{"formula": "CuPt-ordered InGaAs₂(11-20) surface", "sg": "R3m, #160", "case": "slab thickness = 6.3 Å", "measured": "bulk Ga0.5In0.5As (alloy, F-43m): band gap 0.75 eV", "xc": "DFT (LDA)", "calculated smallest direct gap [eV]": 0.620}
{"formula": "orthorhombic Ga₅P₂As₃", "sg": "Imm2, #44", "xc": "DFT (PBEsol)", "volume [Å³ per atom]": 21.6}
{"formula": "trigonal Al₂Cu", "sg": "P-3m1, #164", "case": "neutral aluminum vacancy defect, calculated in a cell of 27 atoms", "xc": "DFT (PBEsol)", "density of states within about 0.4 eV of the Fermi level [states/eV per atom]": 0.322}
{"formula": "fcc gold(111) surface", "case": "slab thickness = 14.2 Å", "xc": "DFT (PBEsol)", "mean distance to the nearest neighbour [Å]": 2.899, "distance between the film's outermost nuclei [Å]": 11.89, "shortest distance between two atoms [Å]": 2.898}